First-principles data

Formula; Space group; Method; Remark; Result; measured
Ta2AgSe2S4; C2/m, monoclinic; r2SCAN+rVV10; -; "silver electric field gradient (V_zz) 13.2 ×10²¹ V/m²; quadrupole asymmetry parameter for silver 0.02; tantalum electric field gradient (V_zz) 15.9 ×10²¹ V/m²; quadrupole asymmetry parameter for tantalum 0.95; Ta NQCC (absolute value) 1221 MHz; max. NQR freq. (Ta) 236 MHz"; -
URhTlS3; Cmcm, orthorhombic; r2SCAN; -; ρλ along the worst axis 249 ×10⁻¹⁶ Ω m²; -
GaPdBa4; C2/c, monoclinic; r2SCAN; -; cell volume per atom 41.7 Å³ per atom; -
GaPOS3; P1, triclinic; r2SCAN; -; "gallium electric field gradient (V_zz) -3.29 ×10²¹ V/m²; quadrupole asymmetry parameter for gallium 0.88; Ga NQCC (absolute value) 13.6 MHz; max. NQR freq. (Ga) 7.62 MHz; phosphorus electric field gradient (V_zz) 0.65 ×10²¹ V/m²; quadrupole asymmetry parameter for phosphorus 0.93"; -
Pd5La; Cmmm, orthorhombic; r2SCAN; -; "wavelength of the reflectance dip 450 nm; dip reflectance 44 %"; -
PtYCa; Pnma, orthorhombic; r2SCAN; -; "CIELAB lightness L* 77; CIE 1976 a* coordinate 0.00; CIE 1976 b* coordinate 17; C* (CIELAB color) 17"; -
KDy(CO3)2; C2/c; r2SCAN; -; "elastic constant C44 14.6 GPa; elastic constant C55 27.6 GPa; elastic constant C66 72.3 GPa; elastic constant C15 6.2 GPa; elastic constant C25 -7.4 GPa; elastic constant C35 5.1 GPa"; -
Ca3HgF8; Pm-3m; r2SCAN; -; electron band mass 0.71 m_e; -
In3Au3Y2Ca; Amm2, orthorhombic; r2SCAN; -; formation energy per atom -0.83 eV per atom; -
BaAuAs; P63/mmc; r2SCAN+rVV10; metallic, and in good metals electrons carry most of the heat; "ratio of bulk modulus to shear modulus 1.68; longitudinal elastic wave velocity (v_l) 3.61 km/s; shear-wave speed c_s 2.08 km/s; mean acoustic wave velocity 2.31 km/s; Debye temp. 229 K; minimum lattice thermal conductivity κ_min 0.48 W m-1 K-1"; -
K4LiPa3S8; R-3m; r2SCAN+rVV10; -; cell volume per atom 25.8 Å³ per atom; -
Cr7Ba2O14; R-3m, rhombohedral; r2SCAN+U; -; DOS at E_F 0.13 per eV per atom; -
wurtzite indium monoantimonide; P63mc, hexagonal; r2SCAN+rVV10; -; "DOS effective mass m_d* of the conduction band 0.016 m_e; effective density of states in the conduction band at room temperature 5e+16 per cm³; energy offset of the second conduction band from the first 0.38 eV; m_h* 0.48 m_e; hole DOS mass m_dh 0.75 m_e; valence band effective density of states N_v at room temperature 1.6e+19 per cm³"; InSb (phase not stated): hole mass = 0.4 m_e (4 K)
Sr3TiMo2O9; C2; r2SCAN+U; -; net spin moment 0.00 μ_B/atom; -
C12H12F4O8Zn; P-1, triclinic; r2SCAN+rVV10; -; "elastic constant C45 -8.2 GPa; elastic constant C46 -3.1 GPa; elastic constant C56 5.8 GPa"; -
Ga2Cs2As2O7; Imm2, orthorhombic; r2SCAN; -; "electron m* (∥ a) 0.72 m_e; conduction-band effective mass along b 1.4 m_e; m_e* along c 1.8 m_e"; -